First-principles data

With r2SCAN+rVV10, we obtain for the reaction Mo(NtBu)2(NMe2)2 → Mo(NtBu)2(NMe2)* + NMe2* (Mo(NtBu)2(NMe2)2 = bis(tert-butylimido)bis(dimethylamido)molybdenum) at a full inhibitor layer of pyridine (bound by pyridine → C5H4N* + ½ H2; 4.7 per nm²), less one molecule per cell, on W(110) (clean surface) (simulation cell cross-section 1.48 nm²) (remark: not checked against measurements; from a constrained structure, not a true saddle) a ΔE‡ relative to the separated reactants of 1.86 eV, a ΔE‡ (from the adsorbed state) of 3.08 eV and a shift of the transition-state energy by the inhibitor, inhibited less uninhibited surface, each at its best site of 7.30 eV.

With optB88-vdW//r2SCAN+rVV10, we obtain for the reaction [C4H9S]* + Mo(C6H6)2 → [C4H9S]Mo(C6H6)* + C6H6 at a full inhibitor layer of butanethiol (bound by BuSH → C4H9S* + ½ H2; 5.9 per nm²), less one molecule per cell, on Mo(110) (clean surface) (simulation cell cross-section 1.54 nm²) (remark: not checked against measurements; a structure isn't fully relaxed; from a constrained structure, not a true saddle; its electronic state is in doubt) a ΔE‡ relative to the separated reactants of 4.62 eV.

With ωB97M-V//r2SCAN+rVV10, we obtain for the reaction O-H* + Hf(MeCp)2Me(OMe) → O-Hf(MeCp)2Me* + MeOH (Hf(MeCp)2Me(OMe) = methoxo(methyl)bis(methylcyclopentadienyl)hafnium) at a full inhibitor layer of (dimethylamino)trimethylsilane (bound by SiMe3(NMe2) + H* → SiC3H9* + C2H7N; 2.8 per nm²), less one molecule per cell, on amorphous SiO2 surface with an OH density of 4.1 nm⁻² (simulation cell cross-section 1.45 nm²) (remark: not checked against measurements; an unconfirmed saddle; one patch of a glass that a learned potential made; the slab has a lower form) a ΔE‡ relative to the separated reactants of -0.44 eV, a ΔE‡ (from the adsorbed state) of 0.70 eV and a shift of the transition-state energy by the inhibitor, inhibited less uninhibited surface, each at its best site of 0.48 eV.

With r2SCAN+rVV10, we obtain for the reaction Mo(C6H6)2 → C12H11Mo* + H* (by C-H scission, on the surface's metal atoms) at a full inhibitor layer of acetylacetone (enol) (bound by Hacac → C5H7O2* + ½ H2; 3.4 per nm²), less one molecule per cell, on bare TiN(100) (1.78 nm² cell) (remark: not checked against measurements; a structure isn't fully relaxed; from a constrained structure, not a true saddle) a ΔE‡ relative to the separated reactants of 2.51 eV and a shift of the transition-state energy by the inhibitor, inhibited less uninhibited surface, each at its best site of 2.18 eV.

Calculations on the reaction Si-O + H2O → Si-OH + H-O of one molecule with one Si-O bond in amorphous Si36O75H6 cell representing SiO2 with one OH per six silicon atoms (representative scissile bond of 1.61 Å, attacked Si center 4-fold coordinated by O, departing O 2-fold by Si with a bond angle of 171°) with r2SCAN on r2SCAN+rVV10 geometries (remark: barely checked against measurements; the glass is a bond-switching model; probably about 0.2 eV too low, to judge by coupled cluster on molecules) yield a transition state energy E_TS (referenced to the free gas and pristine glass) of 1.34 eV and an activation energy E_a from the lowest-energy pre-reaction state at the bond of 1.60 eV.

Calculations on the reaction [C2H3O2]* + TiCl4 → Cl* + [C2H3O2]TiCl3* at a full inhibitor layer of acetic acid (bound by AcOH + OH* → C2H3O2* + H2O; 4.1 per nm²), less one molecule per cell, on amorphous TiO2 surface with an OH density of 4.1 nm⁻² (simulation cell cross-section 1.46 nm²) with r2SCAN+rVV10 (remark: not checked against measurements; one patch of a glass that a learned potential made) yield a ΔE‡ relative to the separated reactants of 0.28 eV, a ΔE‡ (from the adsorbed state) of 1.10 eV and a ΔE, separated reactants → adsorbed products of -0.74 eV.

With HSE06-D3(BJ)//r2SCAN+rVV10, we obtain for the reaction Hf(NMe2)4 → HfC8H24N4(H)* (in which the surface's O-H bond parts, with what it took from the surface in brackets; Hf(NMe2)4 = tetrakis(dimethylamido)hafnium) on amorphous HfO2 with 6.7 OH per nm² (1.19 nm² cell) (remark: r2SCAN+rVV10 missed its lab check on barriers; from a constrained structure, not a true saddle; one patch of a glass that a learned potential made) a ΔE‡ relative to the separated reactants of -2.47 eV.

Calculations on the reaction [C5HF6O2]* + RuO4 → [C5HF6O2]O2RuO2* at a full inhibitor layer of hexafluoroacetylacetone (enol) (bound by Hhfac + NH2* → C5HO2F6* + NH3; 1.7 per nm²) on amorphous Si3N4 with 4.3 NH2 and 4.3 NH per nm² (1.16 nm² cell) with rev-vdW-DF2//r2SCAN+rVV10 (remark: not checked against measurements; its edge-sharing tetrahedra may be unusually reactive; one patch of a glass that a learned potential made; the slab has a lower form) yield a ΔE‡ relative to the separated reactants of 0.12 eV and a ΔE‡ (from the adsorbed state) of 0.47 eV.

Calculations on the reaction Ru(tmm)(CO)3 → C7H5O3Ru* + H* (by C-H scission; Ru(tmm)(CO)3 = tricarbonyl(trimethylenemethane)ruthenium) at a full inhibitor layer of hexanethiol (bound by HexSH → C6H13S* + ½ H2; 5.7 per nm²) on Ru(0001) (clean surface) (simulation cell cross-section 1.57 nm²) with optB88-vdW//r2SCAN+rVV10 (remark: not checked against measurements; from a constrained structure, not a true saddle; the inhibitors move aside, over an unknown barrier) yield a ΔE‡ relative to the separated reactants of 4.26 eV, a ΔE‡ (from the adsorbed state) of 4.67 eV and a shift of the transition-state energy by the inhibitor, inhibited less uninhibited surface, each at its best site of 6.98 eV.

Calculations on the reaction [C2HN3]H* + RuO4 → [C2HN3]ORuO2(OH)* at a full inhibitor layer of 1,2,4-triazole (bound by triazole → C2H2N3* + ½ H2; 5.4 per nm²) on Cu(111) (clean surface) (simulation cell cross-section 1.48 nm²) with optB88-vdW//r2SCAN+rVV10 (remark: not checked against measurements; from a constrained structure, not a true saddle) yield a ΔE‡ relative to the separated reactants of 0.80 eV and a ΔE‡ (from the adsorbed state) of 1.34 eV.

With HSE06-D3(BJ)//r2SCAN+rVV10, we obtain for the reaction O-H* + BCl3 → O-BCl2* + HCl on amorphous Si2N2O surface model with NH2, OH and NH groups at respective areal densities of 1.7, 3.4 and 3.4 nm⁻² (simulation cell cross-section 1.18 nm²) (remark: r2SCAN+rVV10 missed its lab check on barriers; a lower path may exist; a proton moves first, over the path's highest saddle; its edge-sharing tetrahedra may be unusually reactive; one patch of a glass that a learned potential made; the slab has a lower form) a transition-state energy (relative to the separated reactants, after a proton's move) of -1.36 eV and a transition-state energy of a proton's move on adsorption (relative to the separated reactants) of -0.95 eV.

With r2SCAN+rVV10, we obtain for the reaction O-H* + Mo(NtBu)2(NMe2)2 → O-Mo(NtBu)2(NMe2)* + HNMe2 (Mo(NtBu)2(NMe2)2 = bis(tert-butylimido)bis(dimethylamido)molybdenum) at a full inhibitor layer of aniline (bound by aniline + OH* → C6H6N* + H2O; 4.5 per nm²), less one molecule per cell, on amorphous Al2O3 surface with an OH density of 7.2 nm⁻² (simulation cell cross-section 1.11 nm²) (remark: not checked against measurements; from a constrained structure, not a true saddle; one patch of a glass that a learned potential made; the slab has a lower form) a ΔE‡ relative to the separated reactants of 5.41 eV and a shift of the transition-state energy by the inhibitor, inhibited less uninhibited surface, each at its best site of 6.60 eV.